{"formula": "Al4NP2As", "sg": "Pmm2", "case": "+1% uniaxial strain along [001]", "xc": "GGA-PBEsol", "energy relative to the unstrained cell [meV/atom]": 0.384, "uniaxial stress, positive in tension [GPa]": 0.717}
{"formula": "tetragonal BiSeO", "sg": "I4/mmm", "case": "uniaxial [001] strain of +2%", "xc": "PET-OMat-S (machine-learned potential)", "energy relative to the unstrained cell [meV/atom]": 2.340, "uniaxial stress, positive in tension [GPa]": 1.760}
{"formula": "3C-SiC", "case": "(111) plane strained biaxially by +4.5%, remaining dimensions unchanged", "xc": "r²SCAN", "energy relative to the unstrained cell [meV/atom]": 73.55, "mean in-plane stress, positive in tension [GPa]": 22.90}
{"formula": "Cu2ZnSiS4", "sg": "Pmn21", "case": "+1.5% uniaxial strain along [001]", "xc": "PET-MAD-S 1.6 (machine-learned potential)", "energy relative to the unstrained cell [meV/atom]": 1.782, "uniaxial stress, positive in tension [GPa]": 2.106}
{"formula": "orthorhombic CsRb2MgBr5 (cesium rubidium magnesium bromide)", "sg": "Immm", "case": "+1.5% (100) biaxial strain", "xc": "LDA", "energy relative to the unstrained cell [meV/atom]": 2.207, "mean in-plane stress, positive in tension [GPa]": 0.658}
{"formula": "orthorhombic ordered Sn0.5Si0.5O2", "sg": "Cmmm", "case": "-1.5% (001) biaxial strain", "xc": "r²SCAN", "energy relative to the unstrained cell [meV/atom]": 7.097, "mean in-plane stress, positive in tension [GPa]": -7.384}
{"formula": "Al5As2Sb3", "sg": "R-3m", "case": "-3% biaxial strain in the (11-20) plane", "xc": "LAK", "remark": "doubtful", "energy relative to the unstrained cell [meV/atom]": 14.05}
{"formula": "cubic Ba2RuAlO6 (barium ruthenium aluminum oxide)", "sg": "Fm-3m", "case": "+4.5% shear, axes [110] and [001]", "xc": "SevenNet-l3i5 (machine-learned potential)", "remark": "not the ground state", "energy relative to the unstrained cell [meV/atom]": 8.608, "shear stress [GPa]": 4.798}
{"formula": "chalcopyrite AgAlTe2", "case": "uniaxial [110] strain of +0.8%", "xc": "PET-OMAD-S (machine-learned potential)", "energy relative to the unstrained cell [meV/atom]": 0.241, "uniaxial stress, positive in tension [GPa]": 0.332}
{"formula": "double perovskite Sr2AlTaO6", "sg": "Fm-3m", "case": "+2.4% strain along [001], no Poisson relaxation", "xc": "BEEF-vdW", "energy relative to the unstrained cell [meV/atom]": 5.184, "uniaxial stress, positive in tension [GPa]": 5.754}
{"formula": "fcc Ca", "sg": "Fm-3m", "case": "uniaxial [111] strain of +1.5%", "xc": "MACE-MPA-0 (machine-learned potential)", "energy relative to the unstrained cell [meV/atom]": 1.084, "uniaxial stress, positive in tension [GPa]": 0.540}
{"formula": "tetragonal Ag2ZnPbS4 (silver zinc lead sulfide)", "sg": "I-4", "case": "-0.5% (001) biaxial strain", "xc": "PET-OMat-S (machine-learned potential)", "energy relative to the unstrained cell [meV/atom]": 0.191, "mean in-plane stress, positive in tension [GPa]": -0.247}
{"formula": "cristobalite-type GeO2", "sg": "P4_12_12", "case": "(110) plane strained biaxially by +3%, remaining dimensions unchanged", "xc": "GGA-PBEsol", "energy relative to the unstrained cell [meV/atom]": 3.751, "mean in-plane stress, positive in tension [GPa]": 1.295}
{"formula": "CaCu4As2", "sg": "R-3m", "case": "+6.75% shear strain between [0001] and [1-100]", "xc": "PET-OMAD-S (machine-learned potential)", "energy relative to the unstrained cell [meV/atom]": 4.514, "shear stress [GPa]": 1.454}
{"formula": "monoclinic PdSeO4", "sg": "C2/c", "case": "uniaxial [100] strain of +2.4%", "xc": "SevenNet-l3i5 (machine-learned potential)", "energy relative to the unstrained cell [meV/atom]": 0.532, "uniaxial stress, positive in tension [GPa]": 0.440}
{"formula": "trigonal Mg2Hg2Se3Te", "sg": "P3m1", "case": "+1% (0001) biaxial strain", "xc": "SevenNet-l3i5+D3(BJ) (machine-learned potential)", "energy relative to the unstrained cell [meV/atom]": 1.278, "mean in-plane stress, positive in tension [GPa]": 0.692}